| Formula | System | Functional | Remark | Lowest-energy charge state over the entire Al0.25Ga0.75N bandgap [e] |
|---|---|---|---|---|
| an N dangling bond (backed by two Si) with added H near the interface of Si3N4 on the polar faces of Al0.25Ga0.75N | 1.8 Å into the amorphous Si3N4 from interface 2, the N face, (000-1), of Al0.25Ga0.75N against Si3N4 | r2SCAN meta-GGA | one site in one model; shallow levels aren't counted; a lower structure may be missing | 0.00 |